crystal & symmetry & system & functional & remark & result \\
\hline
CoAgAs$_2$ (cobalt silver arsenide) & P$\bar{3}$m1 & (11$\bar{2}$0) face, 7.6 Å thick film & PBE & - & mean distance to the nearest neighbour 2.404 Å; distance between the film's outermost nuclei 5.821 Å; shortest distance between two atoms 2.291 Å \\
Na2Be3S4 & P-6m2 & neutral O interstitial, 27-atom cell, from the pure elements & PBEsol+D3(BJ) & doubtful: it includes the strain energy of another functional's geometry & formation energy -2.3 eV \\
intermetallic AuGa & Pnma & (001) face, 6.3 Å thick film & PBEsol & - & mean distance to the nearest neighbour 2.587 Å; distance between the film's outermost nuclei 5.053 Å; shortest distance between two atoms 2.580 Å \\
InSc2N3 & P3m1 & - & HSE06 & - & calculated widest gap near the Fermi level 2.859 eV; calculated gap between filled and empty levels 2.859 eV \\
gamma titanium aluminide & - & - & PBEsol & - & volume 16 Å³/atom \\
ordered ZnSe$_{0.5}$Te$_{0.5}$ & P3m1 & (11$\bar{2}$0) face, 4.2 Å thick film & PBE & - & surface energy 0.2 J/m2 \\
SnSi$_3$CGe$_3$ & Cm & - & PBEsol & - & lowest optical phonon at the zone centre (negative if imaginary) 86.85 cm⁻¹ \\
ordered Ge$_{0.5}$Si$_{0.5}$O$_2$ & C222$_1$ & (110) face, 15.2 Å thick film & vdW-DF-cx & doubtful: it includes the strain energy of another functional's geometry & surface energy 1.0 J/m2 \\